CuGa₁₇Zn₁₁ (Cm) by r²SCAN => plasma energy 4.34 eV, Fermi-surface rms average of v_F 6.77 ×10⁵ m/s, product of resistivity and mean free path 19.5 ×10⁻¹⁶ Ω m², lowest Drude plasma frequency 4.15 eV, max. plasma freq. 4.55 eV, ρ_0λ along the best axis 18.3 ×10⁻¹⁶ Ω m²
Au₂La₂Sn (P4/mbm) by r²SCAN => DOS at the Fermi level 0.50 per eV per atom